We ran PBE0@PBE on a sheet of BiSbTe3 (P2/m) (2 layers) and found that its electron affinity χ is 3.99 eV.
We ran PBE on the (100) surface plane of rutile HfO$_{2}$ (d$_{slab}$ = 7.2 Å) and found that its electron affinity χ is 3.59 eV. When HfO2 (phase not stated) is measured, the electron affinity is 2.5 eV.
We ran r²SCAN+rVV10 on a 2D form of 1T-HfSe$_{2}$ (P-3m1) (1 ML) and found that its electron affinity χ is 4.93 eV.
When the (001) surface plane of MgC$_{2}$ (I4/mmm) (d$_{slab}$ = 11.2 Å) is calculated with r²SCAN, the electron affinity χ is 4.38 eV.